DFT results

According to HSE06, Ga substituting for Al in ZnCrAlS4 (space group Imma) (1 in 4) has a calculated widest gap near the Fermi level of 2.211 eV, a calculated gap between filled and empty levels of 2.211 eV, a net spin moment of the cell of 12 μB and a largest spin moment on one atom of 2.950 μB.
At the PET-OMat-S (machine-learned potential) level, tetragonal MnFe2ZnN (space group No. 123) shows an elastic constant C44 of 48.72 GPa, a Poisson's ratio (Hill average) of 0.243, a longitudinal speed of sound in a polycrystal of 4.855 km/s, a transverse speed of sound in a polycrystal of 2.829 km/s and an elastic Debye temperature of 421.9 K.
At the r2SCAN+SOC level, the point defect Ta_Nb (site 4 of 4) in cubic Nb15Rh (space group No. 221) (1 in 30) (remark: doubtful: it includes the strain energy of another functional's geometry) shows a substitution energy of 0.0 eV.
At the HISS level, a (010)-oriented beta-boron oxide surface (space group No. 36) (6.9 Å film) shows an electron affinity of 0.6 eV.
At the PBEsol level, tetragonal Ag2BiSbF8 (space group No. 139) shows a formation energy of -1.8 eV/atom.
At the PBEsol level, the (010) surface of KLiO (space group Cmce) (9.5 Å film) shows an electron affinity of 2.1 eV.
At the PBEsol level, the (100) face of paratellurite (tellurium dioxide) (12.1 Å film) shows an ionization energy of 5.7 eV.
At the SevenNet-0 (machine-learned potential) level, monoclinic Sc3In2Se6 (space group No. 12) (remark: without LO-TO splitting) shows a highest zone-center phonon frequency of 221 cm-1.
At the PBEsol level, tetragonal Fe3Al5 (space group No. 123) shows a formation energy of -0.4 eV/atom.
At the PBEsol level, the point defect Cu_Ni in monoclinic Zr2NiGe2 (space group No. 12) (1 in 6) shows a density of states within about 0.4 eV of the Fermi level of 0.518 states/eV per atom.
At the HSE06 level, a (100)-oriented tetragonal Hf5C4N surface (space group No. 87) (10.9 Å film) (remark: doubtful) shows a work function of 3.4 eV.
According to LC-ωPBE, monoclinic GdBiO3 (space group No. 8) has a largest spin moment on one atom of 6.807 μB.
According to r2SCAN-L, MgCd2Sn2Se5 (space group R3m) has a density of states within about 0.2 eV of the Fermi level of 0.030 states/eV per atom.
According to r2SCAN, a (110)-oriented tetragonal NaAlSe2 surface (space group No. 122) (9.4 Å film) has a calculated smallest direct gap of 3.348 eV.
At the HSE12 level, the (100) surface of Fe2Pd8Ag (space group C2/m) (19.8 Å film) (remark: doubtful: it includes the strain energy of another functional's geometry) shows a surface energy of 1.7 J/m2.
At the r2SCAN+rVV10 level, a (110)-oriented cubic MgPtNiAl surface (space group No. 216) (12.8 Å film) shows a work function of 4.5 eV.
At the LDA level, a slab cut parallel to the (110) plane of CrIr4 (about 8 Å thick ({210} on the underlying cubic axes), with Co for the outermost Ir) shows a net magnetic moment of 0.3 μB/atom.
At the r2SCAN level, Al4NP2As (space group Pmm2) shows a volume of 18 Å³/atom.
According to PBEsol, a neutral N interstitial in YAg2Si2 (space group I4/mmm) (25-atom cell) has a density of states within about 0.4 eV of the Fermi level of 0.251 states/eV per atom.
According to r2SCAN, a (101)-oriented tetragonal VRu3Ge2 surface (space group No. 123) (11.3 Å film) has a density of states within about 0.2 eV of the Fermi level of 0.543 states/eV per atom and a largest spin moment on one atom of 0.000 μB.
According to MACE-MPA-0+D3(BJ) (machine-learned potential), AlIn3Ga6P10 (space group P1) has a formation energy of -0.3 eV/atom.
According to rVV10, MoBr2Cl2 (space group C2/m) has a net magnetic moment of 0.2 μB/atom.
According to r2SCAN, TaCoAl5 (space group P4/mmm) has a lattice constant a of 4.041 Å and a lattice constant c of 6.491 Å.
According to PBEsol, a two-dimensional crystal of Sb2SSeTe (remark: doubtful) has an electron affinity of 4.9 eV.
In the lab, CdS (P63mc) shows a density of 4.8 g/cm³ (Ag-activated scintillator). According to PBEsol, orthorhombic cadmium sulfide (space group No. 36) has a density of 4.834 g/cm³, a mean distance to the nearest neighbour of 2.525 Å and a mean distance from Cd to its 4 nearest neighbours of 2.526 Å.
According to HSEsol, rhombohedral K4BeP2 (space group No. 166) has a calculated band gap of 1.7 eV.
At the HISS level, a (100)-oriented tetragonal BaPdInSn2 surface (space group No. 107) (7.3 Å film) (remark: doubtful: it includes the strain energy of another functional's geometry) shows a surface energy of 0.7 J/m2.
At the PET-OMat-S (machine-learned potential) level, Ta2VRu5 (space group Pbam) shows a formation energy of -0.3 eV/atom.
According to r2SCAN, a (010)-oriented monoclinic Ca3Ni2Sn4 surface (space group No. 12) (4.6 Å film) has a work function of 3.7 eV.
At the PET-MAD-S 1.6 (machine-learned potential) level, Cu2SiTe4 (space group I-42m) shows a bulk modulus of 35 GPa.
At the PBEsol level, a slab cut parallel to the (100) plane of BaRuZnP (about 8 Å thick (on the ordered crystal's own axes), with Fe for the outermost Ru) shows a calculated band gap of 0.0 eV.
According to MACE-MPA-0 (machine-learned potential), the neutral point defect V_Yb in C15 YbIr2 (24-atom cell, Yb-rich) has a formation energy of 3.8 eV.